Calculated properties

At the AM05 level, rhombohedral Pb2AuO2I (space group R-3m, No. 166) shows a calculated E_gap of 1.71 eV.

According to DFT-LDA, monoclinic ordered Hg0.2Zn0.8S0.4Te0.6 (space group Cm, No. 8) has a calculated E_gap of 0.40 eV.

At the SevenNet-l3i5+D3(BJ) (machine-learned potential) level, orthorhombic MgLaAlO4 (space group Aem2, No. 39) shows a volume per atom of 12.9 Å^3/atom.

At the GW (G0W0@HSE06) level, Ruddlesden–Popper K3Cd2F7 (space group I4/mmm, No. 139) shows a calculated smallest valence-to-conduction band gap at the same k-point of 8.803 eV and a median optical excitation energy of 19.10 eV.

According to SG4, orthorhombic Ta3Co5 (space group Cmmm, No. 65) has an electronic density of states near the Fermi level (within about 0.2 eV) of 0.932 states/eV per atom.

At the DFT (PBEsol) level, orthorhombic NbO2 (space group Pbca, No. 61) shows a 589 nm reflectivity of 41.87 %, a real part of the complex refractive index at 589 nm of 2.134, a k at 589 nm of 2.205, a real part of the complex refractive index at 193 nm of 1.741 and a k at 193 nm of 1.181.

According to OFR2, hexagonal Ti2ZrRuN4 (space group P-6m2, No. 187) has a volume per atom of 10.4 Å^3/atom.

According to r2SCAN+D3(BJ)-ATM, monoclinic Sc4AsS4 (space group C2/m, No. 12) (under uniaxial strain of +4.5% in the [100] direction) has an electronic density of states near the Fermi level (within about 0.2 eV) of 0.273 states/eV per atom, a strain energy per atom of 13.20 meV/atom and a tension-positive uniaxial stress of 4.655 GPa.

At the MACE-MPA-0 (machine-learned potential) level, monoclinic Pb3Sn2CdTe6 (space group C2/m, No. 12) (at 1 GPa) shows a volume per atom of 32.6 Å^3/atom.

At the HSE06+D3 level, monoclinic C7H8Cl2O4 (space group C2, No. 5) (at 8 GPa) shows a calculated smallest valence-to-conduction band gap at the same k-point of 5.151 eV.

At the DFT (PBEsol) level, tetragonal NbFe2Al (space group P4/mmm, No. 123) shows a Debye temperature Θ_D from the average sound velocity of 538.6 K.

At the HSE06+D3(BJ) level, monoclinic Te2AsPCl2 (space group Cm, No. 8) shows a wavenumber of the lowest-lying optical phonon at the Brillouin zone centre (negative if imaginary) of 28.29 cm-1.

At the r2SCAN meta-GGA level, YMn3Ga9 (space group C2/m) (-1.5% uniaxial strain along [001]) (remark: doubtful) shows a strain energy per atom of 1.091 meV/atom and a tension-positive uniaxial stress of -1.552 GPa.

According to DD-RSH-CAM, cubic NaBaZnSb (space group F-43m, No. 216) has a calculated E_gap of 0.93 eV.

According to DFT (PBEsol), tetragonal ordered In0.5Ga0.5P0.5Sb0.5 (space group P-4m2, No. 115) has a lattice parameter a of 4.220 angstrom, a unit-cell parameter c of 12.07 angstrom, a mass per unit volume of 5.213 g/cm^3 and a nearest-neighbor distance averaged over all atoms of 2.539 angstrom.

According to r2SCAN meta-GGA, monoclinic Zr2V2B3 (space group C2/m, No. 12) has a volume per atom of 13.7 Å^3/atom.

According to HSE06 hybrid DFT, trigonal Ta3Co7RuAl (space group P3m1, No. 156) has an electronic density of states near the Fermi level (within about 0.4 eV) of 0.426 states/eV per atom, a spin polarisation near the Fermi level of -7.70 % and a maximum local spin moment of 2.159 Bohr magnetons.

At the DFT (PBEsol) level, monoclinic MgCd2Te3 (space group C2, No. 5) (+3% shear, axes [100] and [010]) shows a nearest-neighbor distance averaged over all atoms of 2.820 angstrom, a shortest Te–neighbor distance in the first coordination shell of 2.807 angstrom and a longest Te bond length in the first coordination shell of 2.844 angstrom.

At the r2SCAN meta-GGA level, orthorhombic SrAuIn (space group Pnma, No. 62) (+2.25% biaxial strain parallel to (001), zero out-of-plane strain) shows an electronic density of states near the Fermi level (within about 0.4 eV) of 0.488 states/eV per atom, a strain energy per atom of 9.192 meV/atom and an average in-plane stress (tensile positive) of 2.334 GPa.

According to SCAN, GeSSe (space group P63mc) (remark: doubtful: the gap is so narrow that the bands may be crossed or inverted) has a calculated E_gap of 0.10 eV.

At the HSE06 hybrid DFT level, YAgCuSn (space group F-43m) (on the lattice of YAgCuPb) shows a calculated E_gap of 0.00 eV.

At the SevenNet-l3i5 (machine-learned potential) level, Sc2PdGa2 (space group P4/mbm) shows a heat of formation of -0.72 eV/atom.

At the DFT (PBEsol) level, FeCo2 (space group Cmmm) (remark: not the ground state) shows a volume per atom of 10.2 Å^3/atom.

At the DFT (PBEsol) level, rhombohedral MnPdS2 (space group R-3m, No. 166) shows an electronic density of states near the Fermi level (within about 0.2 eV) of 0.567 states/eV per atom, an average band velocity magnitude at E_F of 3.057 10⁵ m/s, a spin polarisation near the Fermi level of 36.97 %, a maximum local spin moment of 1.969 Bohr magnetons, a magnetocrystalline anisotropy energy (MAE, easy axis positive) of -0.075 meV/atom and a magnetocrystalline anisotropy energy density (positive for an easy axis) of -0.789 MJ/m³.

At the DFT (PBEsol) level, tetragonal PbHgS2 (space group P4/mmm, No. 123) shows an electronic density of states near the Fermi level (within about 0.2 eV) of 0.227 states/eV per atom, an average band velocity magnitude at E_F of 7.211 10⁵ m/s, a modulus of rigidity (Hill average) of 25.44 GPa, a VRH Young's modulus of 67.73 GPa, a C11 of 99.58 GPa and a C12 of 59.83 GPa.

According to HSE12, trigonal Pd2AuAgSn4 (space group P-3m1, No. 164) (under uniaxial strain of +1.5% in the [0001] direction) has a calculated E_gap of 0.00 eV.

At the HSE06 hybrid DFT level, trigonal Hf4SnSe8Te2 (space group P3m1, No. 156) shows an electronic density of states near the Fermi level (within about 0.4 eV) of 0.076 states/eV per atom.

At the r2SCAN meta-GGA level, trigonal VRu2WN4 (space group P3m1, No. 156) shows a mass per unit volume of 10.53 g/cm^3, a nearest-neighbor distance averaged over all atoms of 2.066 angstrom, a lattice parameter a of 2.829 angstrom, a unit-cell parameter c of 11.21 angstrom and an average of the 6 shortest interatomic distances from the W site of 2.141 angstrom.

According to BEEF-vdW, rhombohedral RbClF6 (space group R-3m, No. 166) (remark: doubtful) has an electron effective mass of 2.17 mₑ.

At the HSE06 hybrid DFT level, cubic Li6PO5Cl (space group F-43m, No. 216) shows a calculated smallest valence-to-conduction band gap at the same k-point of 7.324 eV.

According to r2SCAN meta-GGA, tetragonal SrRh4P3 (space group P4/mmm, No. 123) (+1.2% shear, axes [110] and [001]) has an electronic density of states near the Fermi level (within about 0.2 eV) of 0.326 states/eV per atom, a strain energy per atom of 0.294 meV/atom and a σ_shear of 0.500 GPa.

At the WC level, HfTi2NiSi4 (space group Pm) (remark: doubtful: it includes the strain energy of another functional's geometry) shows a heat of formation of -0.60 eV/atom.